Simulation summary

Q: What does PBE+SOC give for the (001) face of rock-salt yttrium monosulfide (13.8 Å thick film)?
A: The E_vac − EF is 2.46 eV.

Q: What does revTPSS give for the (110) face of B2 TiZn (No. 221) (10.9 Å thick film)?
A: The E_vac − EF is 4.24 eV.

Q: What does r2SCAN give for a (110) thin film of ScAu2In (about 7 Å thick, with lithium in place of the outermost gold)?
A: The E_vac − EF is 3.83 eV.

Task: estimate the PW91 result for a (10-10) thin film of dititanium oxide (about 10 Å thick, with cobalt in place of the outermost titanium).
Answer: E_vac − EF 3.74 eV

Q: What does PBE give for the (010) face of AgSe (No. 15) (6.2 Å thick film)?
A: The E_vac − EF is 4.83 eV.

Task: estimate the PBE+D3(BJ) result for a 2D sheet of CuSnO2 (No. 99) (layer count 2).
Answer: E_vac − EF 5.12 eV

Q: What does PBEsol give for the (110) face of Fe2CoMn (No. 123) (7.8 Å thick film)?
A: The E_vac − EF is 4.91 eV.

Q: What does r2SCAN give for the (010) face of ordered NbAs1.5P0.5 (No. 8) (8.3 Å thick film) (remark: doubtful)?
A: The E_vac − EF is 4.55 eV.

Q: What does PBE+D3(BJ) give for a 2D sheet of ScSbSeTe2 (No. 160) (layer count 2) (remark: doubtful)?
A: The E_vac − EF is 5.64 eV.

Task: estimate the HSE06 result for the (100) face of niobium arsenide (No. 109) (8.6 Å thick film).
Answer: E_vac − EF 4.81 eV

Q: What does r2SCAN give for the (010) surface of TiPdSi2 (P21/m) (5.3 Å film)?
A: The E_vac − EF is 4.52 eV.

Task: estimate the rev-vdW-DF2 result for a 2D sheet of Ge2BiSb3Te8 (No. 8) (layer count 2) (remark: doubtful).
Answer: E_vac − EF 4.45 eV